Calculated properties

Crystal & Space group & System & Method & Median mean free path of heat-carrying phonons [nm] & Median group velocity vg of the heat carriers [km s⁻¹] & Median τph (heat carriers) [ps] \\
\hline
GeSi & C2/m & at 300 K & r²SCAN & 630 & 3.3 & 150 \\
GeO2 (germanium oxide) & I-42d & at 600 K & r²SCAN & 7.5 & 2.9 & 2.7 \\
AgInSnTe4 (silver indium tin telluride) & I-4 & at 600 K & r2SCAN+rVV10 & 22 & 1.4 & 14 \\
Sr3CaIr2O9 (strontium calcium iridium oxide) & P21/c & at 300 K & r²SCAN & 34 & 2.9 & 11 \\